DFT-r2SCAN gives V_{O}[0] (site 2 of 2) in 4H-CrBaO3 (calculated in a cell of 40 atoms) (remark: not the ground state) a near-Fermi-level density of states (DOS, window half-width ≈ 0.4 eV) of 0.410 states/eV per atom, a spin polarization near the Fermi level of 100 %, a net spin magnetisation per cell of 18 μ_B and a largest on-site spin moment of 2.365 μ_B.
r2SCAN+D3(BJ) predicts that intermetallic Ag6GaAl [No. 123] has a near-Fermi-level density of states (DOS, window half-width ≈ 0.4 eV) of 0.274 states/eV per atom.